We ran HSE06 on a neutral arsenic-on-indium antisite defect (As_In) (site 4 of 6) in Ga₂In₆PAs₇ (space group Pm, monoclinic) (32-atom supercell) and found that its calculated largest spacing between adjacent energy levels near the Fermi level is 0.411 eV and its calculated HOMO-LUMO gap is 0.411 eV.